ScInS2 (P63/mmc, #194) | r2SCAN+rVV10 | formation energy -1.57 eV per atom
HfTi3S8 (R-3m) | r²SCAN | average volume per atom 20.5 Å³/atom
Sr2LaNbO6 (R-3, #148) | RS-DDH | calculated direct band gap 5.660 eV
Ti6Al2O (Fm-3m, #225) | PBEsol | polycrystalline longitudinal elastic wave velocity vl 7.134 km/s | speed of sound (shear waves, polycrystal) 3.777 km/s | ΘD (elastic) 513.3 K
Pb2MgI6 (P-31m, #162) | HSE06+D3 (remark: without LO-TO splitting) | highest phonon wavenumber at q = 0 (without LO–TO splitting) 189 cm^-1
Mg3CdZn2Se6 (P1, #1) | r2SCAN+rVV10 | electron effective mass 0.17 m0
In2SnBi2 (C2/m, #12) | mBEEF (remark: doubtful) | density of states N(E) averaged over approximately EF ± 0.2 eV 0.349 states/eV per atom
Ru4Al3Ge (Pmmm, #47) | PET-OMat-S (machine-learned potential) | GH 102.8 GPa | E_VRH 263.3 GPa | νH 0.281 | polycrystalline longitudinal elastic wave velocity vl 6.297 km/s | speed of sound (shear waves, polycrystal) 3.474 km/s | ΘD (elastic) 482.9 K
NaCaBN2 (I-4m2) | PET-OMAD-S (machine-learned potential) | formation energy -0.92 eV per atom
Pt2Cu2AsPS4 (Cm, #8) | r²SCAN | lattice parameter a 15.76 angstrom | lattice parameter b 3.726 angstrom | lattice constant c 5.805 angstrom | density 7.321 g/cm^3 | average nearest-neighbour interatomic distance 2.251 angstrom | cell angle beta (conventional cell) 90.38 deg
ScSi2TaO8 (I-4m2, #119) | HSE06 | calculated direct band gap 5.646 eV | hole effective mass (harmonic mean over directions) 2.356 m0
ZrSnPtS6 (P3m1, #156), under +2.25% shear between [11-20] and [1-100] | PET-MAD-S 1.6+D3(BJ) (machine-learned potential) (remark: without LO-TO splitting) | highest phonon wavenumber at q = 0 (without LO–TO splitting) 370 cm^-1